Computed values

Crystal & Space group & System & Functional & Remark & Result \\
\hline
cubic ScRh$_{3}$ & Pm$\bar{3}$m & - & DFT (PBEsol) & not checked against measurements & resistivity–mean free path product, constant-λ approximation 7.09 ×10⁻¹⁶ Ω m² \\
low-density a-InGaZnO$_{4}$ model with ρ = 5.53 g·cm⁻³ & - & In atom (bonded to 6 O; 2.64 Å from the defect) at interstitial H (charge +1; as a hydroxyl; nearest metals Zn at 2.5 Å, In at 2.6 Å, In at 2.6 Å, In at 2.7 Å and Ga at 2.9 Å) & LAK on r2SCAN geometries & such values missed their lab check, which had only other elements; a learned potential made the glass & ¹¹⁵In quadrupolar coupling constant C_Q 92 MHz \\
monoclinic ZrO$_{2}$ & P2$_{1}$/c & interstitial Au atom (Au$_{i}$) & G0W0 from r2SCAN + r2SCAN relaxation energies & a lower state may be missing; spin-orbit coupling matters here, and is left out; less sure for a partly filled d or f shell; the carriers may be the host's own; an unsure finite-size correction; the host's gap may be too narrow; not converged with the cell's size; not checked against measurements & (3+/+) transition level above the valence band 2.02 eV \\
amorphous WO3 with 4.1 OH per nm² (a model of tungsten's native oxide) & - & reaction O-H* + MoO2Cl2 → O-MoO2Cl* + HCl at a full inhibitor layer of ethanol (bound by EtOH + OH* → C2H5O* + H2O; 3.4 per nm²), less one molecule per cell,, 1.46 nm² cell & ωB97M-V//r2SCAN+rVV10 & not checked against measurements; one patch of a glass that a learned potential made & reaction energy from the separated reactants to the adsorbed products -0.37 eV; E(separated products) − E(separated reactants) 0.06 eV \\
the aqueous equilibrium [Ti(C2H4NO2)(OH)3(H2O)] ⇌ [TiO(C2H4NO2)(OH)2(H2O)]⁻ + H⁺ & - & ligand, in any protonation state: glycinate & r2SCAN-D4/SMD//B3LYP-D4 with 12 explicit outer waters & the same calculation in ωB97M-V/SMD missed its lab check; the method's mean absolute error on like measurements is 2.6 log units & pKa value at 25 °C 6.6 \\
diamond cubic Si & - & Pd substitutional (Pd$_{Si}$), charge +1, spin 1/2, about C3v symmetry, nucleus: Si with 4 Si at 2.35 to 2.37 Å, 7.83 Å from the atom with the most spin, mean of 3 alike & DD-PBE0 on HSE06 geometries & - & N↑ − N↓ in the atom's Voronoi cell 0.013 electrons \\
reaction [MoO$_{2}$F$_{2}$(H$_{2}$O)$_{2}$](aq) ⇌ [MoO$_{2}$F$_{2}$(OH)]⁻(aq) + H$_{2}$O + H⁺(aq) & - & - & PBE0-D3(BJ)/SMD//B3LYP-D4 with no outer waters and a literature proton hydration energy & the same calculation in ωB97M-V/SMD missed its lab check; the method's mean absolute error on like measurements is 4.1 log units & pKa value at 25 °C 1.2 \\
SrTiO$_{3}$ in the perovskite structure with 1 vacant Sr site and 1 vacant O site for every 4 formula units & - & stress-free P1 cell, most stable ordering found, pseudocubic frame with a ≤ b ≤ c & PBEsol on r2SCAN+rVV10 geometries & this method missed its lab check & ε$_{∞}$,aa 5.45; high-frequency dielectric constant along b 5.05; high-frequency dielectric constant along c 5.21 \\
Na interstitial in a-SiBCN with 8% H & - & defect charge +1, E$_{F}$ at mid-gap, mean over cells (lowest-energy site in each) & DD-PBE0 on r2SCAN geometries & not checked against measurements; the glass is a bond-switching model; the guest binds to a flaw of the glass in some cells; the glass settled further in some cells & E$_{sol}$ vs. isolated Na atom -2.47 eV \\
the gas-phase dissociative electron attachment e⁻ + TeCl(NMe2) → Te(NMe2)⁻ + Cl & - & - & ωB97M-V//ωB97X-D3(BJ) & not checked against measurements & thermodynamic threshold (T = 0 K) 1.13 eV \\
oxidative attack of H$_{2}$O$_{2}$ on the Ge–Te bond of the GeH$_{2}$(OH)–TeGeH$_{3}$ cluster model of GeTe in water & - & 3 additional explicit water molecules, 1 M etchant, stepwise oxidation & r2SCAN-D4/SMD//B3LYP-D4 & this method missed its lab check; the change with temperature is unreliable; B3LYP-D4 and ωB97M-V disagree, so the saddle may be misplaced & log10 of the per-bond transition state theory rate in s⁻¹ at 80 °C in 1 M etchant 3.2 \\
Si–Si bond scission by NH$_{2}$O⁻ in water for the silicon model cluster SiH$_{2}$(SiH$_{3}$)–SiH$_{3}$ & - & plus 3 explicit H2O, etchant conc. 1 M, proceeding associatively on a path other than the lowest found & DLPNO-CCSD(T)/CBS//B3LYP-D4 plus ωB97M-V/SMD solvation & this method missed its lab check & overall free-energy barrier ΔG‡ (25 °C, largest climb from the reactants or any earlier minimum) 81.0 kJ/mol \\